Calculated properties

| Formula | Space group | System | Method | Remark | Result |
|---|---|---|---|---|---|
| BiGaO3 | Pcca | - | r²SCAN | without LO-TO splitting | highest-frequency Γ mode without LO–TO splitting 729 1/cm |
| NdLi3Se3 | R-3 | - | HSE | 4f levels left out | calculated Eg (direct) 3.55 eV; calculated band-gap energy (incl. SOC) 3.09 eV |
| CaRb2Cl4 | I4/mmm | - | r²SCAN | - | bulk elastic modulus 21 GPa |
| RhCu2 | P-3m1 | (01-12) surface | r²SCAN | - | vacuum work function 4.7 eV |
| La4PbSb2 | I-42d | (112) surface | r2SCAN+rVV10 | - | surface formation energy 1.0 J m⁻² |
| MnSrSbF | P4/nmm | - | r²SCAN | - | atomic volume 22 Å³ per atom |
| Zn2CuBa | Cmcm | - | r²SCAN | - | net magnetic moment μ 0.0 μB/atom |
| NaPrMo2O8 | I-4 | - | the study of doping limits (r2SCAN, against HSE06's band edges) | - | p-type pinning level E_pin − E_VBM 2.25 eV; upper limit of the Fermi level under n-type doping, measured down from the CBM 0.23 eV |
| Al3Y4Si | Imm2 | - | r²SCAN | - | crystal density 3.99 g/cm^3; energy above the lowest-energy combination of other phases 5 meV atom⁻¹; cohesive energy 4.59 eV/atom; N(EF) 0.49 per eV per atom |
| Aurivillius-phase calcium bismuth tantalate | Cmc21 | - | r2SCAN+rVV10 | - | net magnetic moment μ 0.0 μB/atom |
| (010)-oriented Ta2Ba2O7 surface | Cmcm | - | r2SCAN+rVV10 | - | semilocal electron affinity χ = E_vac − EC 3.99 eV; semilocal IP 7.38 eV |
| Li2SiOS2 | Cmc21 | - | DD-r2SCANH | - | calculated bandgap 5.9 eV |
| AgPSe | Pnma | - | r2SCAN+rVV10 | - | net magnetic moment μ 0.0 μB/atom |
| In32PtHg7Se24 | P1 | - | r2SCAN+rVV10 | - | bulk elastic modulus 23 GPa |
| Bi2O2Te | I4/mmm | (112) surface | r2SCAN+rVV10 | - | surface formation energy 0.6 J m⁻² |
| Ga2Ag2Se3S | C2 | - | QSGW with the vertex | - | fundamental gap from vertex-corrected quasiparticle self-consistent GW 2.11 eV; lowest direct QP bandgap (QSGW incl. vertex correction) 2.11 eV |